{"compound": "K2PO3F", "space_group": "Pnma", "system": "+2.4% uniaxial strain along [100], other dimensions held", "method": "DFT-PBEsol", "remark": "doubtful", "directional harmonic mean hole mass ⟨1/mh*⟩⁻¹ [m0]": 3.644}
{"compound": "Ge2N2O", "space_group": "Cc", "method": "DFT-PBE", "remark": "doubtful", "directional harmonic mean hole mass ⟨1/mh*⟩⁻¹ [m0]": 0.997}
{"compound": "WMoSe2Te2", "space_group": "P-6m2", "method": "r²SCAN+rVV10", "directional harmonic mean hole mass ⟨1/mh*⟩⁻¹ [m0]": 0.637}
{"compound": "SnWO5", "space_group": "Pm", "system": "+2.25% biaxial strain parallel to (010)", "method": "DFT-r2SCAN", "directional harmonic mean hole mass ⟨1/mh*⟩⁻¹ [m0]": 1.987, "mean in-plane stress σ∥ (positive = tensile) [GPa]": 6.126}
{"compound": "Sc2GaIn3N6", "space_group": "Cm", "method": "DFT-PBEsol", "remark": "doubtful", "directional harmonic mean hole mass ⟨1/mh*⟩⁻¹ [m0]": 0.506}
{"compound": "CsBr", "space_group": "Fm-3m", "system": "keeping the CsCl lattice", "method": "PW91", "remark": "doubtful", "directional harmonic mean hole mass ⟨1/mh*⟩⁻¹ [m0]": 1.322}
{"compound": "K5Sr2As3", "space_group": "I4/mmm", "method": "DFT (LDA)", "directional harmonic mean hole mass ⟨1/mh*⟩⁻¹ [m0]": 0.478}
{"compound": "Sn3GeO8", "space_group": "Pmmm", "method": "mBJ", "directional harmonic mean hole mass ⟨1/mh*⟩⁻¹ [m0]": 2.120}
{"compound": "ScInGa2O6", "space_group": "R3", "system": "-3.6% uniaxial strain along [1-100]", "method": "DFT-PBEsol", "remark": "doubtful", "directional harmonic mean hole mass ⟨1/mh*⟩⁻¹ [m0]": 1.415}
{"compound": "YAl7N8", "space_group": "Cmmm", "method": "DFT-PBE", "directional harmonic mean hole mass ⟨1/mh*⟩⁻¹ [m0]": 0.578}
{"compound": "InAlP2", "space_group": "P-4m2", "method": "MS2", "directional harmonic mean hole mass ⟨1/mh*⟩⁻¹ [m0]": 0.290}
{"compound": "SnGe3Se8", "space_group": "P-4", "method": "DFT-PBEsol", "directional harmonic mean hole mass ⟨1/mh*⟩⁻¹ [m0]": 0.380}
{"compound": "CdLaScO4", "space_group": "I4mm", "method": "DFT-r2SCAN", "directional harmonic mean hole mass ⟨1/mh*⟩⁻¹ [m0]": 0.992}
{"compound": "Sr3As4", "space_group": "Fdd2", "system": "keeping the Sr3P4 lattice", "method": "WC", "directional harmonic mean hole mass ⟨1/mh*⟩⁻¹ [m0]": 0.758}
{"compound": "YInB2N4", "space_group": "P2/m", "method": "WC", "remark": "doubtful", "directional harmonic mean hole mass ⟨1/mh*⟩⁻¹ [m0]": 0.690}
{"compound": "Na2NbBiO6", "space_group": "R-3", "method": "DFT-PBEsol", "directional harmonic mean hole mass ⟨1/mh*⟩⁻¹ [m0]": 3.602}
{"compound": "In3AlN4", "space_group": "Pm", "method": "r²SCAN+D3(BJ)", "directional harmonic mean hole mass ⟨1/mh*⟩⁻¹ [m0]": 0.288}
{"compound": "SnGeSSe", "space_group": "Pmc2_1", "method": "rev-vdW-DF2", "directional harmonic mean hole mass ⟨1/mh*⟩⁻¹ [m0]": 0.387}
{"compound": "open-framework Si (Si24)", "system": "at 8 GPa", "experiment": "Si (Fd-3m) at ambient pressure: hole mass = 0.5 m_e (density-of-states)", "method": "DFT-PBE", "directional harmonic mean hole mass ⟨1/mh*⟩⁻¹ [m0]": 0.300}
{"compound": "3C-SiC", "space_group": "F-43m", "experiment": "hole mass = 0.45 m_e (3C)", "method": "DFT-PBEsol", "directional harmonic mean hole mass ⟨1/mh*⟩⁻¹ [m0]": 0.492}
{"compound": "Al3P2As", "space_group": "Pmm2", "system": "+3.6% shear strain between [001] and [100]", "method": "DFT (LDA)", "directional harmonic mean hole mass ⟨1/mh*⟩⁻¹ [m0]": 0.299}
{"compound": "Mg2GeSnO6", "space_group": "Cc", "method": "DFT-r2SCAN", "directional harmonic mean hole mass ⟨1/mh*⟩⁻¹ [m0]": 4.437}
{"compound": "Hf2ZrS6", "space_group": "R-3", "system": "+1.5% biaxial strain in the (0001) plane", "method": "DFT-PBE", "directional harmonic mean hole mass ⟨1/mh*⟩⁻¹ [m0]": 0.687}
{"compound": "CsCuH2O2", "space_group": "C2", "method": "PBEsol+D3", "remark": "doubtful", "directional harmonic mean hole mass ⟨1/mh*⟩⁻¹ [m0]": 5.906}